Computed values

The point defect Si<sub>i</sub> in ordered In<sub>0.25</sub>Al<sub>0.75</sub>As [P-43m] (alloy with ordered site occupancies) was studied in r²SCAN (remark: the guest may have taken a host atom's site), where its minimum Si–As interatomic distance in charge state +4 equals 2.37 Å.